W in Im-3m, no. 229, [100] tensile test at a constant confining pressure of 8 GPa, other stresses relaxed, stress and strain measured from the hydrostatically compressed state | RPBE | true tensile stress (at 15% tensile strain) 29.5 GPa | true tensile stress (at 16.2% tensile strain) 29.0 GPa | true tensile stress (at 17.5% tensile strain) 28.1 GPa
Ir in Fm-3m, no. 225, [111] tensile test at a constant confining pressure of 8 GPa, other stresses relaxed, stress and strain measured from the hydrostatically compressed state | r²SCAN (remark: past the first instability in r2SCAN) | true tensile stress (at 10% tensile strain) 49.0 GPa | true tensile stress (at 12.5% tensile strain) 53.7 GPa | true tensile stress (at 15% tensile strain) 55.8 GPa | true tensile stress (at 17.5% tensile strain) 56.8 GPa | true tensile stress (at 20% tensile strain) 56.7 GPa | true tensile stress (at 22.5% tensile strain) 55.4 GPa